Computed values

1. interstitial hydrogen in amorphous indium tin oxide (In:Sn = 9:1), 153-atom model no. 1, EF = E_CBM, chemical potential from ½H₂: DFT-r2SCAN (remark: a learned potential made the glass; not checked against measurements; includes a lasting rearrangement of the glass) E_form at the most stable site (OH beside 2 trapped e⁻, q = -1) 0.86 eV
2. O-vacancy defect in a-In-Ga-Zn-O of metal composition In:Ga:Zn = 10:1:1 (atomic), 177-atom model no. 5, EF = E_CBM, chemical potential from ½O₂: HSE06 (relaxed in HSE06) (remark: a learned potential made the glass; not checked against measurements) min. E_f over sites (charge state +2) 1.13 eV
3. hydrogen interstitial defect in amorphous In-Si-Zn oxide of metal composition In:Si:Zn = 3:1:2, 145-atom model no. 2, EF = E_CBM, chemical potential from ½H₂: DD-PBE0 (remark: a learned potential made the glass; not checked against measurements) min. E_f over sites (charge state +1) -0.62 eV, ΔEf(q = -1) at the lowest-energy site, with q = -1 limited to the hydride -0.08 eV
4. interstitial H in amorphous Sn-Zn oxide (Sn:Zn = 1:2), 154-atom sample no. 4, Fermi level at the conduction band minimum, against ½H2: HSE06 (relaxed in HSE06) (remark: a learned potential made the glass; not checked against measurements; includes a lasting rearrangement of the glass) E_form at the most stable site (OH beside 2 trapped e⁻, q = -1) 0.14 eV